DFT results

Within CHGNet 0.3.0 (machine-learned potential), the (10-11) facet of Bi2UO6 (No. 164) (9.5 Å film) is found to have a surface energy σ of 0.27 J/m².
Within r2SCAN+D4, neutral Va_Se (site 1 of 5) in Ga5In3Se5S3 (No. 156) (64-atom cell) is found to have a calculated widest gap in the density of states around E_F of 0.342 eV and a calculated E_LUMO − E_HOMO of 0.342 eV.
Within HSE12s, a (100) film of Mn5Ge (about 7 Å thick) is found to have a magnetic moment of 3.25 μ_B/atom.
The (1 0 0) facet of AgPrSb2 (No. 129) (4.3 Å film) was studied in MS-PBEl, where its density of states within about 0.2 eV of the Fermi energy equals 1.148 states/eV per atom, its spin polarisation in the vicinity of the Fermi level equals 63.07 % and its largest on-site spin moment equals 2.210 μB.
ordered W0.2Mo0.8Ge2 (No. 69) was studied in PBEsol, where its Θ_D (elastic) equals 520.1 K.
PbBi7Ru4 (No. 8) was studied in r2SCAN, where its density of states within about 0.4 eV of the Fermi energy equals 0.515 states/eV per atom, its G_H equals 50.98 GPa, its Young's modulus E in the Hill approximation equals 130.4 GPa, its Hill-averaged Poisson ratio equals 0.279, its longitudinal wave speed c_L in a polycrystal equals 3.738 km s⁻¹ and its transverse elastic wave velocity in the polycrystal equals 2.071 km s⁻¹.
Within PBEsol, neutral Zn_Pt in ZnPt2Rh (No. 65) (32-atom cell, from the pure elements) is found to have a formation energy of -0.07 eV.
Within HSE06, Sb_S in Al2SSe2 (No. 109) (1 in 6) (remark: doubtful: it includes the strain energy of another functional's geometry) is found to have a substitution energy of 2.55 eV.
Within r2SCAN, Ag2AlGaSe4 (Pc) is found to have a hole conductivity effective mass (directional harmonic mean) of 0.407 m_0 and a ΔE_mix vs. Pna21 AgAlSe2 and Pna21 AgGaSe2 of 1.439 meV per atom.
The (11-20) facet of CuAuPt2 (No. 166) (12.4 Å film) was studied in PBEsol, where its surface energy σ equals 2.03 J/m².
Within LDA, MgBa3Ge2 (No. 72) (remark: doubtful: it includes the strain energy of another functional's geometry) is found to have a formation energy of -0.56 eV/atom.
Within r2SCAN+rVV10, the (0 0 1) facet of AlW (No. 227) (10.9 Å film) is found to have a work function φ of 4.13 eV.
Within vdW-DF-cx, the (1 0 0) facet of ScLuO3 (No. 62) (8.4 Å film) is found to have a valence band maximum below the vacuum level of 5.76 eV.
Within mBEEF, the (1 1 0) facet of SnTaTi2 (No. 123) (7.2 Å film) (remark: doubtful: it includes the strain energy of another functional's geometry) is found to have a surface energy σ of 1.72 J/m².
Within SCAN, the (0 1 0) facet of CaAs2 (No. 11) (7.5 Å film) (remark: doubtful: it includes the strain energy of another functional's geometry) is found to have a surface energy σ of 0.72 J/m².
Within PBEsol, Ge substituting for Al in NbWAlC (P-3m1) (1 in 8) is found to have a density of states within about 0.4 eV of the Fermi energy of 0.444 states/eV per atom.
Within PBEsol, the (1 0 1) facet of ZnAg2Ca3 (No. 123) (10.3 Å film) is found to have a density of states within about 0.2 eV of the Fermi energy of 0.717 states/eV per atom.
Pb_Rh in RhKTe2 (No. 166) (1 in 7) was studied in r2SCAN, where its substitution energy equals 0.88 eV.
Within r2SCAN, the (1 1 0) facet of Cu3NiCo (No. 107) (5.3 Å film) is found to have a magnetic moment of 0.52 μ_B/atom.
The (1 0 0) facet of VCdO3 (No. 62) (14.3 Å film) was studied in BEEF-vdW (remark: doubtful: it includes the strain energy of another functional's geometry), where its surface energy σ equals 0.69 J/m².
Within HSE06, NiPtCoSi3 (No. 160) is found to have a density of states within about 0.4 eV of the Fermi energy of 0.358 states/eV per atom.
Within HISS+SOC, the (1 1 0) facet of GaNi2Mg (No. 123) (4.1 Å film) (remark: doubtful: it includes the strain energy of another functional's geometry) is found to have a surface energy σ of 1.37 J/m².
Within r2SCAN+rVV10, the (11-20) facet of AlCoRhRu (No. 156) (4.1 Å film) is found to have a work function φ of 4.30 eV.
PdRh6Ru (No. 123) was studied in LDA (VWN), where its density of states within about 0.4 eV of the Fermi energy equals 1.252 states/eV per atom.
A neutral vanadium-on-tungsten antisite defect in W2NbVO10 (No. 99) (28-atom cell) was studied in TM (remark: doubtful: the moment doesn't fit the electron count, so bands are partly filled on this k-mesh), where its net spin magnetisation per cell equals 1.105 μB and its largest on-site spin moment equals 0.794 μB.
The (1 0 0) facet of CdNaK2F6 (No. 87) (9.0 Å film) was studied in r2SCAN+SOC (remark: doubtful: the average over energy may be far from the value at the Fermi level itself, and can even change the other way), where its density of states within about 0.2 eV of the Fermi energy equals 1.113 states/eV per atom.
Neutral Va_N (site 6 of 7) in Al8N7P (No. 8) (32-atom cell) was studied in LDA (remark: doubtful: the moment doesn't fit the electron count, so bands are partly filled on this k-mesh), where its net spin magnetisation per cell equals 0.740 μB and its largest on-site spin moment equals 0.305 μB.
The (1 0 0) facet of NbHfLaN3 (No. 11) (5.6 Å film) was studied in PBEsol, where its density of states within about 0.2 eV of the Fermi energy equals 0.487 states/eV per atom.
Within HSEsol, the (001) surface of RhCo3Ni2Al6 (C2/m) (12.2 Å film) is found to have a magnetic moment of 0.32 μ_B/atom.
Within PBEsol, the (110) surface of CoPt2Ni (Pmm2) (6.5 Å film) (remark: doubtful) is found to have a spin polarisation in the vicinity of the Fermi level of -69.86 %.
The (1 1 0) facet of Ag3Sc2 (No. 139) (9.8 Å film) was studied in r2SCAN, where its density of states within about 0.2 eV of the Fermi energy equals 0.772 states/eV per atom.
ordered Zr0.6Ti0.4S2 (No. 12) was studied in MS1 (remark: doubtful: it includes the strain energy of another functional's geometry), where its formation energy equals -1.53 eV/atom.